Computed values

Compound; Case; Method; Remark; Mean energy of the lowest majority-spin Nb d level in the conduction band (above the valence band edge) [eV]; Bottom of the lowest majority-spin Nb d level in the conduction band (above the valence band edge) [eV]; Top of the lowest majority-spin Nb d level in the conduction band (above the valence band edge) [eV]; Filling of the lowest majority-spin Nb d level in the conduction band [%]; Share on Nb of the lowest majority-spin Nb d level in the conduction band [%]
InGaZnO₄ (space group R3m) doped with 3.1×10²¹ cm⁻³ Nb on 25% of the Ga sites; gallium and zinc occupying different crystal layers, neutral dopant superlattice, r2SCAN cell parameters of the undoped host, site symmetry m (Cs), SOC excluded; LAK on r²SCAN geometries; "not checked against measurements; another form is close in energy, and other methods may prefer it; dopant states pin the Fermi level, so the carrier count is an estimate"; 2.78; 2.72; 2.86; 100; 76